Simulation summary

r²SCAN predicts that defect-free fcc Cu ((001) planes pulled apart along their normal at 0 K, in-plane lattice constrained, no shear, smallest repeat cell with slip ruled out, positive for tension) has a normal stress (at 33.75% strain) of 26.8 GPa, a normal stress (at 34.5% strain) of 26.8 GPa, a normal stress (at 36% strain) of 26.6 GPa, a normal stress (at 39% strain) of 26.1 GPa and a normal stress (at 42% strain) of 25.3 GPa.